Simulation summary

## CrLi3F6 [R3, no. 146]
derived from harmonic phonons (r²SCAN+U, with PBEsol+U's Born charges) results
r2SCAN+U lattice heat capacity per unit volume at 298 K in the harmonic approximation: 3.43 MJ/(m³·K)

## Sn3Au2Mg3 [Imm2, no. 44]
r²SCAN results
photon-energy span of the hyperbolic band: 0.00 eV
CIELAB chroma: 32
color coordinate L*: 69
redness (a*): 32
CIELAB b*: -3
minimum ħω_p over polarizations: 5.00 eV

## Sc2Te3 [Fddd]
r²SCAN+rVV10 results
formation enthalpy: -1.44 eV atom⁻¹

## Tl2MgC2O6 [R-3m, no. 166]
HSE results
calculated minimum direct band gap: 4.89 eV